At the r2SCAN+rVV10 level, Sr2ZnSbP (P21/m) shows an electron effective mass along b of 0.50 m_0, an electron effective mass at 10° from the normal to the bc plane of 0.55 m_0 and an electron m* at 10° relative to the c axis of 1.1 m_0.

According to r2SCAN, CsPd(SO4)2 (C2/m) has an electron effective mass along b of 0.81 m_0 and an electron effective mass along the a axis of 6.1 m_0.

According to r2SCAN+rVV10, CsPaP2 (No. 166) has a me* (∥ ab) of 7.4 m_0 and a c-axis electron effective mass of 4.9 m_0.

At the r2SCAN+rVV10 level, SrIBr2 (C2/m) shows an effective electron mass at 28° to the ab-plane normal of 5.9 m_0, an electron effective mass along b of 7.5 m_0 and an electron effective mass at 9° from [10−1] of 17 m_0.

At the r2SCAN level, SrHfO3 (strontium hafnium oxide) (No. 148) shows a me* (∥ ab) of 0.48 m_0 and a c-axis electron effective mass of 0.45 m_0.

According to r2SCAN+rVV10, ZnInBr3 (No. 1) has a me* at 19° from a of 0.45 m_0, an electron m* at 21° relative to the c axis of 0.66 m_0 and a conduction-band effective mass 10° off the ac-plane normal of 1.3 m_0.

According to r2SCAN, NaY(SO4)2 (P21/m) has an electron effective mass along b of 1.1 m_0 and an electron effective mass along the a axis of 4.8 m_0.

At the r2SCAN+U+rVV10 level, Tl2Co3Br8 (C2/m) shows an electron m* at 21° relative to the c axis of 19 m_0.

At the r2SCAN+rVV10 level, Cs2WS4 (cesium tetrathiotungstate) (No. 62) shows an electron effective mass along b of 1.1 m_0, an electron effective mass along the a axis of 1.8 m_0 and a c-axis electron effective mass of 2.4 m_0.

According to r2SCAN+rVV10, C34H32N2O4 (No. 2) has an electron effective mass along the a axis of 5.7 m_0 and an electron m* at 11° relative to the c axis of 14 m_0.

At the r2SCAN level, K3Bi2PaO9 (No. 164) shows a me* (∥ ab) of 0.19 m_0 and a c-axis electron effective mass of 0.90 m_0.

According to r2SCAN, LaIrH6 (No. 166) has a me* (∥ ab) of 1.3 m_0 and a c-axis electron effective mass of 0.39 m_0.

According to r2SCAN+U+rVV10, C14H20MnN2O14 (P-1) has an electron effective mass at 5° from the normal to the bc plane of 6.6 m_0.

According to r2SCAN+rVV10, PbIF (P4/nmm) has a me* (∥ ab) of 0.32 m_0 and a c-axis electron effective mass of 0.62 m_0.

According to r2SCAN+rVV10, PbFCl-type barium fluoride iodide has a me* (∥ ab) of 0.38 m_0 and a c-axis electron effective mass of 0.95 m_0.

According to r2SCAN+U, CaLaFeSbO6 (No. 1) has an effective mass of electrons at an angle of 10° to the crystallographic b axis of 0.49 m_0, an electron m* at 16° relative to the c axis of 0.56 m_0 and an electron effective mass at 17° from the normal to the bc plane of 0.61 m_0.